- Rh2WO7 (rhodium tungsten oxide) in Pmm2, no. 25: r2SCAN+rVV10 formation enthalpy -1.29 eV/atom
- Rb3K11(Se3)(PO4)4 in P1, (10-1) surface: r2SCAN meta-GGA (remark: may be polar) surface energy per unit area 0.33 J m⁻²
- Al2ZnB2ON4 in C2/m, no. 12: r2SCAN meta-GGA formation enthalpy -1.28 eV/atom
- SnMg2GeP4 in Pc, no. 7: HSE06 hybrid DFT calculated electronic band gap 2.15 eV
- Sn3O5 (tin oxide) in P21/c, no. 14: r2SCAN+rVV10 theoretical density 6.67 g cm⁻³, energy above the convex hull of competing phases 22 meV per atom, E_coh 4.89 eV/atom
- TaVGe2 in Immm: r2SCAN meta-GGA theoretical density 10.23 g cm⁻³, energy above the convex hull of competing phases 105 meV per atom, E_coh 5.35 eV/atom, N(EF) 0.48 per eV per atom
- CrSi4O11 in Pmc21, no. 26: r2SCAN+U+rVV10 V/N 15.7 Å^3/atom
- PbTa2S7 (lead tantalum sulfide) in C2/m, no. 12: r2SCAN+rVV10 theoretical density 6.61 g cm⁻³, E_coh 4.93 eV/atom, N(EF) 0.187 per eV per atom
- Ge2IrO6 in P21/c, no. 14: r2SCAN meta-GGA formation enthalpy -1.52 eV/atom
- Ag2ZnRuO4 (silver zinc ruthenium oxide) in C2/m, no. 12: r2SCAN meta-GGA formation enthalpy -0.90 eV/atom
- PtGa2TiO6 (platinum gallium titanium oxide) in P2/m, no. 10, without spin polarization: r2SCAN meta-GGA formation enthalpy -1.93 eV/atom
- LaFe5P3 (lanthanum iron phosphide) in Pnma, no. 62: r2SCAN+DMFT at 600 K with a fixed double counting, paramagnetic DMFT gap in the paramagnetic phase 0.0 eV, largest single-axis instantaneous local moment from dynamical mean-field theory 2.13 Bohr magnetons, largest PM-state long-lived site magnetic moment along one axis calculated with DMFT 1.22 Bohr magnetons